DFT (PBE) run on ordered Ga0.5Al0.5P (R3m) finished: volume = 21 Å³/atom
DFT (PBE) run on WGeSi (I4mm) finished: volume = 15 Å³/atom
DFT (PBE) run on Fe2CoPt3Ni2 (Pmm2) finished: volume = 13 Å³/atom
PET-OMAD-S (machine-learned potential) run on PbBrCl (Cmmm), 1 + 1 superlattice finished: volume = 35 Å³/atom
DFT (PBE) run on MgPb2ZnTe4 (Cm) finished: volume = 35 Å³/atom
r2SCAN+rVV10 run on TiNbCN (P3m1) finished: volume = 10 Å³/atom
PET-OMat-S (machine-learned potential) run on TiWCo4Al2 (P4/mmm), 2 + 2 superlattice finished: volume = 13 Å³/atom
DFT (PBE) run on LaYSc2O6 (P-6m2), 2 + 2 superlattice finished: volume = 15 Å³/atom